{"compound": "the gas-phase dissociation TiEtCl → TiCl + C2H5", "method": "B2GP-PLYP-D3(BJ)//ωB97X-D3(BJ)", "remark": "not checked against measurements", "BDE at 0 K [eV]": 2.53}
{"compound": "symmetrical tilt grain boundary (30-34)[1-210] in hcp osmium", "method": "DFT (r2SCAN)", "remark": "not checked against measurements", "work of separation from the relaxed surface energies of the pristine crystal [J/m²]": 5.50, "bulk cleavage energy on the grain boundary planes [J/m²]": 7.83}
{"compound": "a Si dangling bond (backed by three C) with added F near the interface of SiO2 on the polar faces of 4H-SiC (model 2)", "system": "0.8 Å into the 4H-SiC from interface 1, the Si face, (0001), of 4H-SiC against SiO2", "method": "hybrid DFT (HSE06)", "remark": "one site in one model; the site was built around H, so may be tight; a lower structure may be missing; not checked against measurements", "binding energy (positive if bound) relative to interstitial F 7.2 Å into the 4H-SiC (Fermi level at the VBM of 4H-SiC) [eV]": 4.31, "binding energy (positive if bound) relative to interstitial F 7.2 Å into the 4H-SiC (Fermi level at mid-gap of 4H-SiC) [eV]": 6.16, "binding energy (positive if bound) relative to interstitial F 7.2 Å into the 4H-SiC (Fermi level at the CBM of 4H-SiC) [eV]": 4.59}
{"compound": "gas-phase dissociation Si(NMe2)3(OEt) → Si(NMe2)2(OEt) + NMe2", "method": "r2SCAN-D4//ωB97X-D3(BJ)", "remark": "not checked against measurements", "BDE at 0 K [eV]": 3.88}